{"compound": "Ta5AlSb2", "space_group": "I4/mcm", "method": "PBEsol", "shear modulus μ [GPa]": 100, "elastic modulus (E) [GPa]": 255}
{"compound": "W2SmTlO8", "space_group": "C2/c, No. 15", "method": "r2SCAN+rVV10", "shear modulus μ [GPa]": 50, "elastic modulus (E) [GPa]": 130}
{"compound": "germanium selenide", "space_group": "R-3m, No. 166", "method": "r2SCAN+rVV10", "shear modulus μ [GPa]": 14, "elastic modulus (E) [GPa]": 36}
{"compound": "mercurous molybdate", "space_group": "P2/c, No. 13", "method": "r2SCAN+rVV10", "shear modulus μ [GPa]": 23, "elastic modulus (E) [GPa]": 63}
{"compound": "SnPa2N2", "space_group": "I4/mmm, No. 139", "method": "r2SCAN", "shear modulus μ [GPa]": 51, "elastic modulus (E) [GPa]": 134}
{"compound": "Cs2PtSe16", "space_group": "P-4b2", "method": "r2SCAN+rVV10", "shear modulus μ [GPa]": 10, "elastic modulus (E) [GPa]": 26}
{"compound": "AuPtSr2", "space_group": "Fm-3m, No. 225", "method": "r2SCAN+rVV10", "shear modulus μ [GPa]": 24, "elastic modulus (E) [GPa]": 63}
{"compound": "Na3MgN", "space_group": "P4/nmm", "method": "r2SCAN", "shear modulus μ [GPa]": 13, "elastic modulus (E) [GPa]": 31}
{"compound": "CoTaGe", "space_group": "F-43m, No. 216", "method": "r2SCAN", "shear modulus μ [GPa]": 115, "elastic modulus (E) [GPa]": 291}
{"compound": "Cd2Pb3O8", "space_group": "P6_3mc, No. 186", "method": "r2SCAN", "shear modulus μ [GPa]": 30, "elastic modulus (E) [GPa]": 83}
{"compound": "Rh3NiO6", "space_group": "R3, No. 146", "method": "r2SCAN", "shear modulus μ [GPa]": 89, "elastic modulus (E) [GPa]": 236}
{"compound": "W2TaB", "space_group": "Cmcm, No. 63", "method": "r2SCAN", "shear modulus μ [GPa]": 188, "elastic modulus (E) [GPa]": 470}
{"compound": "HgMg2Bi2SrNa6O12", "space_group": "P2, No. 3", "method": "r2SCAN", "shear modulus μ [GPa]": 46.8, "elastic modulus (E) [GPa]": 119}
{"compound": "Al4Pt2Li", "space_group": "R-3m, No. 166", "method": "PBEsol", "shear modulus μ [GPa]": 55, "elastic modulus (E) [GPa]": 144}
{"compound": "Cr2BiGdO6", "space_group": "Pmn2_1, No. 31", "method": "r2SCAN", "shear modulus μ [GPa]": 93, "elastic modulus (E) [GPa]": 242}
{"compound": "W8MgLa4O27", "space_group": "P-3c1, No. 165", "method": "r2SCAN", "shear modulus μ [GPa]": 97, "elastic modulus (E) [GPa]": 251}